First-principles data

Au4AgCu2Sn5 [P3m1], neutral Au vacancy (site 4 of 4), 36-atom cell by r²SCAN → average DOS within approximately ±0.4 eV of the Fermi level 0.369 states/eV per atom
Sc2AsS [R-3m], scandium-site lanthanum (La_Sc), 1 in 14 by HSE06 → average DOS within approximately ±0.4 eV of the Fermi level 0.319 states/eV per atom
NbSr2O4 [I4/mmm], niobium-site indium (In_Nb), 1 in 5 by BEEF-vdW → average DOS within approximately ±0.4 eV of the Fermi level 0.276 states/eV per atom
GaHf3C2 [P6_3/mmc], neutral gallium antisite on the hafnium site (Ga_Hf) (6-fold site), 36-atom cell by HSEsol → average DOS within approximately ±0.4 eV of the Fermi level 0.202 states/eV per atom
AlW2V3 [P4/mmm], aluminum-site thallium (Tl_Al), 1 in 4 by vdW-DF3-opt2 (remark: doubtful: the average over energy may be far from the value at the Fermi level itself, and can even change the other way) → average DOS within approximately ±0.4 eV of the Fermi level 0.873 states/eV per atom
Ti2Hf3Se9Te [P3m1] by r²SCAN → average DOS within approximately ±0.4 eV of the Fermi level 0.209 states/eV per atom
Ag3AuSc2 [P4mm] by PBEsol → average DOS within approximately ±0.4 eV of the Fermi level 0.396 states/eV per atom
AuCu6Sn5 [P-6m2] by AM05 → average DOS within approximately ±0.4 eV of the Fermi level 0.365 states/eV per atom